First-principles data

CoP (Pnma)
functional: GGA-PBEsol
logarithmically averaged phonon energy ħω_log: 27.1 meV
λ × mean-squared phonon energy: 272 meV²

hexagonal Ti2Mn3Al (#194)
functional: GGA-PBEsol
logarithmically averaged phonon energy ħω_log: 23.6 meV
defect-free London length λL: 79 nm
intrinsic coherence length ξ0: 729 nm
λ × mean-squared phonon energy: 263 meV²

monoclinic TiV2C3 (#12)
functional: GGA-PBEsol
logarithmically averaged phonon energy ħω_log: 37.4 meV
defect-free London length λL: 55 nm
intrinsic coherence length ξ0: 56 nm
Fermi-surface variation of the superconducting energy gap Δ: 58 %
λ × mean-squared phonon energy: 1357 meV²

orthorhombic Ti2MoC3 (#62)
functional: GGA-PBEsol
logarithmically averaged phonon energy ħω_log: 14.8 meV
defect-free London length λL: 68 nm
intrinsic coherence length ξ0: 30 nm
Fermi-surface variation of the superconducting energy gap Δ: 81 %
λ × mean-squared phonon energy: 1154 meV²